Calculated properties

With r2SCAN, we obtain for YPd4Cu3 in No. 123 an Y 4d electron count per atom (filled states) of 2.1, a normalized first moment of the occupied Y 4d projected density of states about EF of -2.92 eV, a Pd 4d electron count per atom (filled states) of 9.4, a normalized first moment of the occupied Pd 4d projected density of states about EF of -2.81 eV, a Cu 3d electron count per atom (filled states) of 9.8 and a normalized first moment of the occupied Cu 3d projected density of states about EF of -2.24 eV. With r2SCAN, we obtain for La2MnRh3Sn4 in No. 115 a La 5d electron count per atom (filled states) of 2.1, a normalized first moment of the occupied La 5d projected density of states about EF of -2.16 eV, a La 4f electron count per atom (filled states) of 0.2, a normalized first moment of the occupied La 4f projected density of states about EF of -1.51 eV, a Mn 3d electron count per atom (filled states) of 5.5 and a normalized first moment of the occupied Mn 3d projected density of states about EF of -3.31 eV. With r2SCAN, we obtain for CaMg2Zn2Ga2 in No. 166 a Zn 3d electron count per atom (filled states) of 10, a normalized first moment of the occupied Zn 3d projected density of states about EF of -7.68 eV, a Ga 4s electron count per atom (filled states) of 1.6, a normalized first moment of the occupied Ga 4s projected density of states about EF of -6.68 eV, a Ga 4p electron count per atom (filled states) of 3.8 and a normalized first moment of the occupied Ga 4p projected density of states about EF of -2.42 eV. With r2SCAN, we obtain for Ru2TaIn in P4/mmm a Ru 4d electron count per atom (filled states) of 7.4, a normalized first moment of the occupied Ru 4d projected density of states about EF of -2.85 eV, a Ta 5d electron count per atom (filled states) of 3.7, a normalized first moment of the occupied Ta 5d projected density of states about EF of -3.54 eV, an In 5s electron count per atom (filled states) of 0.9 and a normalized first moment of the occupied In 5s projected density of states about EF of -7.44 eV. Calculations on V6NiSb in Pm-3 with r2SCAN yield a Sb 5p electron count per atom (filled states) of 3.7 and a normalized first moment of the occupied Sb 5p projected density of states about EF of -4.76 eV. Calculations on NiTiAsO6 in No. 163 with r2SCAN+U yield a Ni 3d electron count per atom (filled states) of 8.1, a centroid of the occupied Ni 3d PDOS (E_VBM = 0) of -2.74 eV, a Ti 3d electron count per atom (filled states) of 1.8, a centroid of the occupied Ti 3d PDOS (E_VBM = 0) of -3.39 eV, an As 4s electron count per atom (filled states) of 0.6 and a centroid of the occupied As 4s PDOS (E_VBM = 0) of -9.45 eV. With r2SCAN, we obtain for CaRh6SiP3 in No. 187 a Rh 4d electron count per atom (filled states) of 8.3, a normalized first moment of the occupied Rh 4d projected density of states about EF of -3.27 eV, a Si 3p electron count per atom (filled states) of 2.7, a normalized first moment of the occupied Si 3p projected density of states about EF of -4.98 eV, a P 3p electron count per atom (filled states) of 3.5 and a normalized first moment of the occupied P 3p projected density of states about EF of -5.03 eV. With r2SCAN, we obtain for CrFe2PtN in No. 123 a N 2p electron count per atom (filled states) of 4.3 and a normalized first moment of the occupied N 2p projected density of states about EF of -6.39 eV.